First-principles data

Formula  Symmetry  System  Theory  Remark  Result
HfZrNbN3  P-6m2  -  PBEsol  -  electrical resistivity at 300 K 40.5 micro-ohm cm
ordered SrS0.5Te0.5  P4/mmm  -  HSE06  -  theoretical minimum vertical band gap 2.747 eV
Sr3CaS4  P4/mmm  -  PBEsol  -  hole eff. mass (directional harmonic avg.) 0.497 m₀; Hill-averaged shear modulus GH 35.92 GPa; Hill-averaged Young's modulus 88.48 GPa; single-crystal elastic constant C11 99.93 GPa; single-crystal elastic constant C12 45.17 GPa
Sr2CaMgZn2N4  Amm2  -  HSE06  doubtful: the cell and its end members may not have kept one structure  E_mix (ref. SrCaZnN2 and SrMgZnN2, both I4mm) 4.328 meV/atom
Zr3V3SiAs2  P-62m  -  PBEsol+SOC  -  density of states within about 0.2 eV of the Fermi energy 0.695 states/eV per atom; maximum site-projected spin moment 1.029 Bohr magnetons; magnitude of the largest atomic orbital magnetic moment 0.019 Bohr magnetons
D019 MoCo3  P6_3/mmc  -  LDA  -  density of states within about 0.2 eV of the Fermi energy 1.028 states/eV per atom; maximum site-projected spin moment 0.001 Bohr magnetons
Zr2Fe2Al  Immm  +3% strain along [100], no Poisson relaxation  PBEsol  -  density of states within about 0.2 eV of the Fermi energy 0.764 states/eV per atom; strain energy per atom 9.307 meV/atom; axial stress under uniaxial loading (tensile positive) 6.178 GPa
Ag2CuSbTe4  I-42m  -  HSE06  -  formation energy -0.11 eV per atom
In3BN2P2  P3m1  -  MACE-MPA-0 (machine-learned potential)  -  atomic volume 17.7 Å3/atom
Ca3Zn3BiSb2H3  R3  -  r2SCAN+SOC  -  formation energy -0.60 eV per atom
GePb9  R3m  -  HISS  doubtful  density of states within about 0.2 eV of the Fermi energy 0.207 states/eV per atom
PdCu3  P6_3/mmc  -  HSE03  -  density of states within about 0.2 eV of the Fermi energy 0.254 states/eV per atom